Computed values

transition-state theory on ωB97M-V//r2SCAN+rVV10 predicts that the ligand transfer F* + Ga(CH3)3 → CH3* + GaF(CH3)2, which hands CH3 to a top Si atom (originally bonded to 3 O and 1 F) on a-SiO₂ surface, F surface density 4.1 nm⁻² (1.45 nm² cell) (remark: r2SCAN+rVV10 missed its lab check on barriers; one patch of a glass that a learned potential made; the surface is metastable, as it has a lower form) has a log10 of the gas-surface reaction rate per open site in s⁻¹ at 1 Torr and 150 °C, gas phase as the initial state of -11.2, a log10 of the gas-surface reaction rate per open site in s⁻¹ at 1 Torr and 250 °C, gas phase as the initial state of -9.3, a log10 of the gas-surface reaction rate per open site in s⁻¹ at 1 Torr and 350 °C, gas phase as the initial state of -7.9, a log10 of the first-order rate constant in s⁻¹ for reaction of the adsorbed reactant at 150 °C of -6.4, a log10 of the first-order rate constant in s⁻¹ for reaction of the adsorbed reactant at 250 °C of -3.2 and a log10 of the first-order rate constant in s⁻¹ for reaction of the adsorbed reactant at 350 °C of -1.0.